BaPdSi [P213] / r²SCAN / D(E) averaged from about 0.4 eV below to about 0.4 eV above EF 0.310 states/eV per atom
Bi2O2BrI, neutral missing Bi atom (site 1 of 2) in a sheet, 24-atom supercell / r²SCAN+D4 (remark: doubtful) / WF 7.57 eV
LuNiPb [P-62m] / HSE / calculated bandgap energy 0.00 eV
(110)-oriented PdScLiGe surface [F-43m], film thickness 4.4 Å / r²SCAN / surface formation energy 1.19 J/m^2
Zr3Zn2O [P4132], (001) surface, 5.4 Å film / HSE / WF 3.38 eV
SnCoF6 [R-3], Co-site Cu, sublattice concentration 1/4 / mTASK / net μ_spin per cell 10 μB / highest spin moment of any atom 2.877 μB
Sn3Ge4SeTe6 [Cm], neutral Se-on-Te antisite defect (site 6 of 6), relative to the pure elements, supercell of 42 atoms / GGA-PBEsol / formation enthalpy -0.20 eV
(100)-oriented Al2Ga3P4Sb surface [Imm2], film thickness 7.9 Å / HSE / nearest-neighbor distance averaged over all atoms 2.370 Å / vertical distance between the film's topmost and bottommost nuclei 6.730 Å / shortest nearest-neighbor distance 2.329 Å